crystal  symmetry  functional  remark  net magnetization [μ_B/atom]  measured
Ni2MnGa  I4/mmm, tetragonal  GGA-PBEsol  -  1.00  Ni2MnGa (Fm-3m): saturation moment per atom 1.05 μB
Cr2CAs  P63/mmc, hexagonal  GGA-PBEsol  the magnetic order is undecided  0.25  -
FeAl  Imma  revTPSS  -  0.00  -
Cr2InSi  P4/nmm, tetragonal  r²SCAN  -  0.00  -
SrCaMoTe4  P-1, triclinic  r²SCAN  -  0.00  -
PdIn2Se4  P-1, triclinic  r2SCAN+rVV10  -  0.00  -
Cs2MgGe4  Imm2, orthorhombic  HSE06  -  0.00  -
LaGeO2(PO4)  P21/c, monoclinic  r²SCAN  -  0.00  -
TiW2O6  P21/c, monoclinic  r²SCAN  -  0.00  -
Co3Ni4Cu  P4/mmm, tetragonal  r²SCAN  the magnetic order is undecided  1.02  -
MnAlF7  C2  r2SCAN+U  the magnetic order is undecided  0.33  -
Li7Nb2O8  P-1, triclinic  r²SCAN  -  0.00  -
Sc2CrMoN5  P-1, triclinic  r²SCAN  -  0.00  -
La2Cu2Tc3O10  P21/c  r2SCAN+U  -  0.00  -
LaMgNiN3  P-1, triclinic  r²SCAN  -  0.00  -
LiBeTiF7  R3, rhombohedral  r²SCAN  -  0.00  -